Calculated properties

At the HSE06 on r2SCAN geometries level, a Ga atom (bonded to 4 O at 1.82 to 1.89 Å) in Ga-Zn-O in the amorphous phase (Ga:Zn at. ratio 2:1) (pristine structure from quench run 8) (remark: such values missed their lab check; a learned potential made the glass) shows a quadrupole coupling C_Q of ⁷¹Ga of 18.4 MHz. According to LAK on r2SCAN geometries, a Ga atom (bonded to 4 O; 3.04 Å from the defect) (the lower in coupling of 2 such) at an O vacancy holding two H (charge 0; as two H on metals; the missing O was bonded to 3 Ga; nearest metals Ga at 1.8 Å, Ga at 2.1 Å, Ga at 2.2 Å, Ga at 3.1 Å and Zn at 3.4 Å) in Ga-Zn-O in the amorphous phase (Ga:Zn at. ratio 5:1) (remark: such values missed their lab check; a learned potential made the glass; the sign means little, as η is near 1) has a quadrupole coupling C_Q of ⁷¹Ga of 9.8 MHz.